Simulation summary

## TbNiIn2 (Cmcm)
PBEsol, at 300 K with vibrations results
PBEsol volume at 300 K including vibrational effects: 20.34 Å³ per atom

## AgPbMgF5 (P-1)
r2SCAN, of the electrons alone, at long wavelengths results
index of refraction (n): 1.753
birefringence: 0.046

## cubic LiPd$_2$Sb (Fm$\bar{3}$m, #225)
r²SCAN results
volume per atom: 16 Å³ per atom

## Ca2ScSbO6 (R3)
r²SCAN results
density: 4.60 g/cm3
energy above the lowest-energy combination of other phases: 24 meV/atom
E$_{coh}$: 5.72 eV per atom

## KTlTe2 (I4/mcm)
HSE results
calculated energy gap: 0.6 eV

## Cs2GeBr4 (Cmcm)
r2SCAN+rVV10 results
density: 4.07 g/cm3
energy above the lowest-energy combination of other phases: 13 meV/atom
E$_{coh}$: 3.11 eV per atom

## cubic ReO3 (Pm-3m)
r²SCAN results
enthalpy of formation: -1.8 eV per atom
measured: formation enthalpy -605 kJ/mol, or -1.57 eV/atom

## orthorhombic Sr$_5$Hg$_7$Ti$_{12}$O$_{36}$ (Immm, #71)
r²SCAN results
calculated Kane energy parameter of the lowest vertical band-to-band transition: 0.03 eV

## orthorhombic BaCaSi (Pnma, #62)
LAK results
enthalpy of formation: -0.5 eV per atom

## monoclinic LiNbTeO$_5$ (P2$_1$, #4)
r²SCAN results
enthalpy of formation: -2.1 eV per atom

## rhombohedral SbCl$_3$ (R$\bar{3}$, #148)
r2SCAN+D4 results
density: 2.73 g/cm3
measured: SbCl3 (orthorhombic, Pnma): density 3.14 g/cm³ (298 K)

## orthorhombic CsRbPd$_2$Te$_4$ (C222$_1$, #20)
r2SCAN+rVV10 results
calculated energy gap: 0.8 eV